HSE06 on r²SCAN geometries run on melt-quenched amorphous InGaZnO₄ (quench rate 3 K/ps), O atom (bonded to 2 In and 1 Ga; 3.88 Å from the defect) at an O vacancy (charge +2; the missing O was bonded to 2 Ga and 1 Zn; nearest metals Ga at 1.9 Å, Zn at 1.9 Å, Ga at 2.0 Å, Zn at 3.2 Å and Zn at 3.3 Å) (remark: such values missed their lab check; a learned potential made the glass) finished: electric quadrupole coupling constant C_Q of the O-17 nucleus = 5.63 MHz
r²SCAN+rVV10 run on benzotriazole adsorbed on hydroxylated monoclinic HfO2(-111), with 2.3 terminal OH and 2.3 bridging OH per nm², coverage 0.76 per nm², intact finished: shortest bond from adsorbate N to surface Hf = 2.42 Å, shortest H···O hydrogen-bond distance (adsorbate N-H donor) = 1.49 Å, largest adsorption-induced change in N-H bond length = 0.078 Å, largest change in d(N–N) from the free to the adsorbed molecule = -0.024 Å, largest adsorption-induced change in C-N bond length = -0.013 Å
DFT (PBEsol) run on substoichiometric polar Pca2_1 Hf₀.₅Zr₀.₅O₂ with uncompensated oxygen vacancies occupying 1.56% of the O sublattice, biaxially strained (+2%) (001) film, one Hf₁₆Zr₁₆O₆₃ special quasi-random supercell, monodomain state, direction 1 the long axis and direction 3 the polar axis, with P measured from fluorite (remark: not checked against measurements) finished: effective piezoelectric coefficient d33,f of a clamped film along the film normal = -6.91 pm/V
rev-vdW-DF2//r²SCAN+rVV10 run on H-terminated Si(111) except at the reaction site, reaction SiHCl3(g) → SiHCl2* + Cl* (dissociative adsorption) at two neighbouring top atoms (bare Si and bare Si), in-plane supercell area 1.15 nm² (remark: not checked against measurements) finished: adsorption energy before reaction (negative if bound) = -0.36 eV, energy change on going from the separated reactants to the product = -2.61 eV